Calculated properties

According to r2SCAN+rVV10, NaBa3Ir4 (P63/mmc) has an E_form of -0.07 eV/atom.
At the r2SCAN meta-GGA level, cubic CsRbSn4 (No. 216) shows an E_form of -0.13 eV/atom.
At the r2SCAN meta-GGA level, cubic TiH3 (titanium trihydride) (No. 225) shows an E_form of -0.18 eV/atom.
According to r2SCAN+rVV10, Mg2AlC (R-3m) (no spin) has an E_form of -0.08 eV/atom.
According to r2SCAN meta-GGA, rhombohedral In2(CN2)3 (No. 167) has an E_form of -0.04 eV/atom.
According to r2SCAN+rVV10, tetragonal BaAgSeF (No. 129) has an E_form of -2.30 eV/atom.
According to r2SCAN meta-GGA, tetragonal LiMnCuGe2 (No. 129) has an E_form of -0.10 eV/atom.
When ScI3 (R-3) is measured, the formation enthalpy is -531.7 kJ/mol (298 K). According to r2SCAN+rVV10, hexagonal ScI3 (scandium iodide) (No. 193) has an E_form of -1.40 eV/atom.
At the r2SCAN+rVV10 level, monoclinic PdNbSbO5 (No. 6) shows an E_form of -1.76 eV/atom.
At the r2SCAN meta-GGA level, orthorhombic BaNiP2 (No. 63) shows an E_form of -0.91 eV/atom.
At the HSE06 hybrid DFT level, trigonal RaPb2F6 (No. 164) shows an E_form of -2.89 eV/atom.
According to r2SCAN meta-GGA, hexagonal YbPdTl (No. 189) has an E_form of -0.67 eV/atom.
According to rev-vdW-DF2, LiPaN2 (R-3m) has an E_form of -1.50 eV/atom.
At the r2SCAN+rVV10 level, monoclinic NaAlTe2 (No. 15) shows an E_form of -0.81 eV/atom.
At the r2SCAN meta-GGA level, tetragonal SrAu4In2 (No. 139) shows an E_form of -0.49 eV/atom.
At the r2SCAN meta-GGA level, KZnInTe3 (Cc) shows an E_form of -0.70 eV/atom.
According to HSE06 hybrid DFT, SrSn2P2 (R-3m) has an E_form of -0.55 eV/atom.
According to r2SCAN+rVV10, tetragonal Li3VS4 (No. 121) has an E_form of -1.23 eV/atom.
At the r2SCAN meta-GGA level, tetragonal MgPt2Zn (No. 123) shows an E_form of -0.78 eV/atom.
As measured, BaO (Fm-3m) has a formation enthalpy of -548.1 kJ/mol (cubic, 298 K). According to r2SCAN meta-GGA, rock-salt barium oxide has an E_form of -2.76 eV/atom.
According to rev-vdW-DF2, monoclinic Ti2WS8 (No. 6) has an E_form of -1.01 eV/atom.
At the r2SCAN meta-GGA level, rhombohedral BaPb2V2O8 (No. 166) shows an E_form of -2.42 eV/atom.
According to DFT (PBEsol), tetragonal BaMg2In2 (No. 139) has an E_form of -0.34 eV/atom.
According to r2SCAN+rVV10, tetragonal HfOS (hafnium oxysulfide) (No. 129) has an E_form of -2.82 eV/atom.